Calculated properties

With rev-vdW-DF2, we obtain for an ordered monolayer of the thiol C7H8S (R-SH → RS* + ½ H2, R = benzyl) on adsorbate-free Ag(111) surface (3.97 molecules per nm², 2 per cell) (remark: this kind of calculation missed its lab check; without the metal adatoms that real thiolates bind) a monolayer thickness (from the uncoated surface's top atom to the molecules', not counting H) of 7.0 Å.
Calculations on an O atom (bonded to 2 In and 1 Ga; 3.51 Å from the defect) at an O vacancy holding two H (charge 0; as two H on metals; the missing O was bonded to 3 In; nearest metals In at 1.9 Å, In at 2.1 Å, In at 2.3 Å, In at 3.1 Å and Ga at 3.4 Å) in amorphous mixed oxide of indium, gallium and zinc in the atomic proportions 2:1:1 with HSE06 on r2SCAN geometries (remark: such values missed their lab check; a learned potential made the glass) yield a quadrupole coupling C_Q of ¹⁷O of 5.89 MHz.
With r2SCAN+rVV10, we obtain for Ce-alloyed polar Pca2₁ ZrO₂ with Ce on 12.5% of cation sites (clamped to the polar phase's (001) plane at +2% biaxial strain, in its own lowest orientation, one quasi-random Zr28Ce4O64 cell) (remark: not checked against measurements) a shortest edge of the pseudocubic cell of 5.051 Å, a middle edge of the pseudocubic cell of 5.215 Å and a longest edge of the pseudocubic cell of 5.413 Å.
With HSE06, we obtain for interstitial Ta in alpha-Al2O3 [R-3c] (charge +1, spin 1, about S6 symmetry, nucleus: Al with 6 O at 1.79 to 2.23 Å, 2.3 Å from the atom with the most spin, mean of 2 alike) a quadrupole coupling eQVzz/h of ²⁷Al of -13.9 MHz, a field-gradient asymmetry η of 0.00, a net spin on the atom (in its Voronoi cell) of 0.023 electrons, a net s spin on the atom (in its PAW sphere) of -0.005 electrons, a net p spin on the atom (in its PAW sphere) of -0.001 electrons and a net d spin on the atom (in its PAW sphere) of 0.006 electrons.
With rev-vdW-DF2, we obtain for OH/Re(0001), clean surface (coverage 0.95 per nm², intact) a shortest bond from adsorbate O to surface Re of 2.16 Å.
Calculations on a boron-for-indium substitution in indium nitride (InN) (charge +1, 1 unpaired electron, B relaxed off the site) with GGA-PBEsol (remark: from a small supercell, whose images affect the defect strongly) yield a distance from B to N (the 3 nearest N among the neighbors of B and of its starting site) of 1.54 Å and a distance from B to N (the 4th nearest N among the neighbors of B and of its starting site) of 3.12 Å.
With r²SCAN, we obtain for the silicon-nitrogen pair (Si_Y–N_O) in bixbyite yttrium oxide (charge +3, C1 symmetry) a bond length N-O (at the defect) of 1.399 Å, a mean distance from Si to 3 O neighbours (for the defect's Si) of 1.647 Å and a net spin moment of 1 μB.
With r²SCAN, we obtain for F on O's site in amorphous InGaZnO4 of low density (5.24 g/cm³) (at an O site originally bonded to Ga at 1.86 Å, Ga at 1.90 Å, Zn at 2.03 Å, Zn at 2.27 Å) (remark: a learned potential made the glass; not checked against measurements; one site in one model; one of its charges may have a lower form; the ion has left its site, so it's more like an interstitial near a neutral vacancy; includes a lasting rearrangement of the glass) a transition level below conduction band (+1/-1) of -0.55 eV.